- O vacancy with 2 N in place of 2 O beside it near the interface of amorphous HfO2 on monolayer MoS2, 1.1 Å from interface 1 on the amorphous HfO2 side: HSE06+D3(BJ) (remark: one site in one model; the defect moves or rebonds away from this site; a lower structure may be missing; involves a charge at which two N have bonded as N2 or its anion; includes a wider rearrangement of the stack; not checked against measurements) passivation reaction energy (negative if exothermic) exchanging atoms with N2 molecules and O2 molecules (Fermi level at mid-gap of monolayer MoS2) 5.75 eV